DFT results

PBEsol gives Fe substituting for Co in Nb2Cr3Co (R-3m) (1 in 4) a density of states N(E) averaged over approximately EF ± 0.4 eV of 1.335 states/eV per atom, a spin polarisation of the electronic states near the Fermi level of 0.53 %, a cell spin magnetic moment of 2.88 Bohr magnetons and a maximum spin magnetic moment on a single atom of 0.673 Bohr magnetons.
rMS-RPBEl predicts that an Au dopant on a Pt site in SrMg2PtSi (I4mm) (1 out of 5) has a density of states N(E) averaged over approximately EF ± 0.4 eV of 0.397 states/eV per atom.
HSE06 gives a Ti dopant on a Hf site (11-fold site) in Hf6CoP2 (P31m) (1 out of 36) a density of states N(E) averaged over approximately EF ± 0.4 eV of 0.473 states/eV per atom.
r2SCAN predicts that ZrTi4VN6 (P1) has a density of states N(E) averaged over approximately EF ± 0.4 eV of 0.432 states/eV per atom.
HSE06 predicts that Fe4PdPt4 (I4/mmm) has a density of states N(E) averaged over approximately EF ± 0.4 eV of 0.307 states/eV per atom, a spin polarisation of the electronic states near the Fermi level of -40.34 % and a maximum spin magnetic moment on a single atom of 3.567 Bohr magnetons.
PBEsol+D3(BJ)+U gives CaMg6Gd (P-6m2) a density of states N(E) averaged over approximately EF ± 0.4 eV of 0.671 states/eV per atom, a spin polarisation of the electronic states near the Fermi level of -0.20 % and a maximum spin magnetic moment on a single atom of 7.113 Bohr magnetons.
PBEsol gives MnPO4 (Pnma) (remark: not the ground state) a density of states N(E) averaged over approximately EF ± 0.4 eV of 0.072 states/eV per atom, a spin polarisation of the electronic states near the Fermi level of 99.97 % and a maximum spin magnetic moment on a single atom of 3.308 Bohr magnetons.
r2SCAN gives Ba3Sr2Pd (Immm) a density of states N(E) averaged over approximately EF ± 0.4 eV of 0.998 states/eV per atom.
r2SCAN predicts that L12 Ag3Au (Pm-3m) has a density of states N(E) averaged over approximately EF ± 0.4 eV of 0.253 states/eV per atom.
r²SCAN+SOC predicts that a Re dopant on a Nb site in β-W-type Nb3In (1 out of 24) has a density of states N(E) averaged over approximately EF ± 0.4 eV of 1.178 states/eV per atom.
optB88-vdW predicts that Sr2Rh3Zn (R-3m) has a density of states N(E) averaged over approximately EF ± 0.4 eV of 0.914 states/eV per atom.
r2SCAN predicts that a neutral Ge self-interstitial in La2Au3Al4Ge (P-4m2) (30-atom host supercell) has a density of states N(E) averaged over approximately EF ± 0.4 eV of 0.295 states/eV per atom.
HSE06 predicts that a neutral O vacancy in La3GaO (C2/m) (30-atom cell) has a density of states N(E) averaged over approximately EF ± 0.4 eV of 0.723 states/eV per atom.
r2SCAN predicts that a neutral B interstitial in SrAu3In3 (Pmmn) (28-atom cell) has a density of states N(E) averaged over approximately EF ± 0.4 eV of 0.327 states/eV per atom.
rMS-RPBEl gives a Se dopant on a B site in AlB2-type TaB2 (1 out of 16) a density of states N(E) averaged over approximately EF ± 0.4 eV of 0.354 states/eV per atom.
r²SCAN+D3(BJ) gives a neutral Zn-on-Al antisite in Y2ZnAl (Amm2) (24-atom cell) a density of states N(E) averaged over approximately EF ± 0.4 eV of 0.903 states/eV per atom.
PBEsol gives a neutral Ti-on-Ir antisite defect in Zr3Ti2Ir3 (P6_3/mcm) (32-atom host supercell) a density of states N(E) averaged over approximately EF ± 0.4 eV of 1.037 states/eV per atom.
PBEsol gives an Al dopant on a Zn site (4-fold site) in Sr2Pt4Zn3Ga (C222) (1 out of 9) a density of states N(E) averaged over approximately EF ± 0.4 eV of 0.348 states/eV per atom.
PBEsol gives a Cl dopant on an O site (site 2 of 4) in IrBi3O7 (Cmcm) (1 out of 28) a density of states N(E) averaged over approximately EF ± 0.4 eV of 0.331 states/eV per atom.
TM gives an As dopant on a S site in Cs2WSBr5 (I4mm) (1 out of 4) (remark: doubtful: the average over energy may be far from the value at the Fermi level itself, and can even change the other way) a density of states N(E) averaged over approximately EF ± 0.4 eV of 0.352 states/eV per atom.
PBEsol gives a Nb dopant on a Ta site in Ta4CuTe4Se4 (I-4m2) (1 out of 8) a density of states N(E) averaged over approximately EF ± 0.4 eV of 0.628 states/eV per atom.
mBEEF predicts that HfRuSi (Pnma) has a density of states N(E) averaged over approximately EF ± 0.4 eV of 0.377 states/eV per atom.
r2SCAN gives the neutral B interstitial in Au2Cu4Sn3Bi3 (P3m1) (36-atom host supercell) a density of states N(E) averaged over approximately EF ± 0.4 eV of 0.363 states/eV per atom.
GFN1-xTB (tight binding) gives a Ga dopant on a Pt site (next to 6 Se) in Pt4S4Se3Te (P3m1) (1 out of 12) a density of states N(E) averaged over approximately EF ± 0.4 eV of 0.383 states/eV per atom.
TM predicts that V2CrC2 (Cmc2_1) has a density of states N(E) averaged over approximately EF ± 0.4 eV of 0.648 states/eV per atom.
HSE06 predicts that Sc3RhGa3Si2 (P31m) has a density of states N(E) averaged over approximately EF ± 0.4 eV of 0.241 states/eV per atom.
r2SCAN gives Sr2CaZn3Sn4 (P-4m2) a density of states N(E) averaged over approximately EF ± 0.4 eV of 0.240 states/eV per atom.
TM predicts that TiPt4Pd3Si8 (Pm) has a density of states N(E) averaged over approximately EF ± 0.4 eV of 0.382 states/eV per atom.
HSE06 predicts that HfZr4MoN6 (P3m1) has a density of states N(E) averaged over approximately EF ± 0.4 eV of 0.297 states/eV per atom.
HSE06 predicts that LiRaAgAs2 (F222) has a density of states N(E) averaged over approximately EF ± 0.4 eV of 0.087 states/eV per atom.
PBEsol predicts that a neutral Mo-on-Ti antisite defect in TiTa3Mo4 (P4/mmm) (32-atom host supercell) has a density of states N(E) averaged over approximately EF ± 0.4 eV of 0.861 states/eV per atom.
PBEsol gives a Cu dopant on a Ga site in Mo2GaC MAX phase (P6_3/mmc) (1 out of 8) a density of states N(E) averaged over approximately EF ± 0.4 eV of 0.564 states/eV per atom.